Simulation summary

* Sn2HfS6 [C2/m], sheet, N = 2 layers: PBE+D3(BJ) ionization energy 6.57 eV
* L12 Fe3Ni [Pm-3m], (111) surface, 6.1 Å film: revPBE (remark: doubtful: it includes the strain energy of another functional's geometry) γ_surf 1.83 J m⁻²
* ordered GaAs0.2Sb0.8(0 1 0) surface [Cm], 8.5-Å-thick slab: LDA (remark: doubtful: it includes the strain energy of another functional's geometry) γ_surf 0.67 J m⁻²
* ordered Cs0.5Rb0.5F(11-20) surface [R-3m], 4.2-Å-thick slab: HSE06@PBE ionization energy 7.12 eV
* Al3CuAg [P3m1], In_Ag, site fraction 1/6: WC density of states N(E) averaged over approximately EF ± 0.4 eV 0.317 states/eV per atom
* YScGaN3 [P3m1], O substituting for N (next to 3 Ga and 3 Sc), 1 in 12: PBE lattice constant a 3.253 Å, c lattice constant 7.841 Å, mean dopant–neighbour distance over the 6 closest atoms 2.313 Å, atomic volume change ΔΩ/Ω0 -0.129 %
* Sn5Li2 [P4/mbm], Ga_Li, site fraction 1/8: PBE (remark: doubtful: it includes the strain energy of another functional's geometry) substitution energy E_sub 1.05 eV
* HgSO4, sheet: HSE06@PBE CBM depth below vacuum 4.68 eV